DFT results

BaSrZr₂O₆ (Amm2), -1% biaxial strain in the (001) plane
functional: MACE-MPA-0 (machine-learned potential)
energy relative to the unstrained structure: 2.721 meV per atom
average of the two in-plane principal stresses (tension taken as positive): -2.926 GPa